crystal  system  functional  remark  defect level (+5/+4) above E_V of a-InGaZnO4 [eV]  defect level (+3/+2) above E_V of a-InGaZnO4 [eV]
C_O with added F near the a-SiO2/a-InGaZnO4 interface  in the amorphous InGaZnO4, 1.7 Å away from interface 1  DFT-HSE06  one site in one model; one charge is only metastable; the passivant doesn't stay bonded at the defect; includes a wider rearrangement of the stack; an unsure charge correction; this method missed its lab check  4.36  4.56